Calculated properties

When Ti₂NiIr (I4/mmm) is calculated with DFT-r2SCAN, the density is 10.18 g/cm³, the energy above competing phases is 30 meV/atom, the cohesive energy is 5.96 eV/atom and the states at Fermi level is 0.88 per eV per atom. When VNiSn (F-43m) is calculated with DFT-r2SCAN, the density is 7.49 g/cm³, the cohesive energy is 4.32 eV/atom and the states at Fermi level is 0.921 per eV per atom. We ran DFT-r2SCAN on Zr5Sb3As (P63/mcm) and found that its density is 7.76 g/cm³, its cohesive energy is 5.27 eV/atom and its states at Fermi level is 0.64 per eV per atom. In the lab, As2O3 (arsenolite, Fd-3m) shows a density of 3.86 g/cm³ (298 K). We ran r²SCAN+D4 on As2O3 (Pc) and found that its density is 4.56 g/cm³.